Crystal, Symmetry, Method, Unscreened plasma energy of free electrons [eV], Least unscreened plasma energy over polarisations [eV], Lowest plasmon [eV], Plasmonic quality −ε1/ε2 at 633 nm, Sunlight absorbed by an opaque piece [%], Daylight through a 10 nm film [%]
Cu1 Mg2 Ni1, P4/mmm, DFT (r2SCAN), 6.24, 6.17, 13.88, 0.51, 26, 26